Computed values

amorphous InGaZnO4, In atom (bonded to 5 O; 3.17 Å from the defect) at an O vacancy (charge 0; the missing O was bonded to 2 In, 1 Ga and 1 Zn; nearest metals In at 2.0 Å, In at 2.1 Å, Ga at 2.4 Å, Zn at 2.4 Å and In at 3.2 Å) by r2SCAN (remark: not checked against measurements; a learned potential made the glass; with the core hole its sign may differ) -> In 1s binding energy shift in the initial-state approximation, relative to the In mean in the pristine film -0.25 eV, initial-state In 1s core-level binding energy shift relative to the same atom in the defect-free structure 0.03 eV